DFT results

calcium pyroniobate (C2/m) by r2SCAN => B/G ratio 3.04, P-wave velocity V_P 6.10 km/s, transverse speed of sound 2.92 km/s, average sound velocity 3.28 km/s, Debye temperature 388 K, minimum lattice thermal conductivity 1.0 W/(m·K)